First-principles data

* step Al(C2H5)3I* + Cu* → Al(C2H5)2I* + Cu(C2H5)* on the Al-terminated (001) facet of the θ phase of CuAl2: harmonic transition-state theory on optB88-vdW//rev-vdW-DF2 (remark: the same calculation in rev-vdW-DF2 missed its lab check on barriers; the saddle is only one stage's, and another may be higher; DFT didn't follow the whole path; further bonds break past the saddle) log10 of the reverse rate constant in s⁻¹ at 300 °C, per site at unit coverages 3.0
* gaseous Cr(CO)3⁺, sextet, cation of: tricarbonylchromium: ωB97X-D3(BJ) zero-point vibrational energy (ZPVE) 0.580 eV, lowest harmonic frequency 37 cm⁻¹, highest normal-mode frequency (harmonic) 2310 cm⁻¹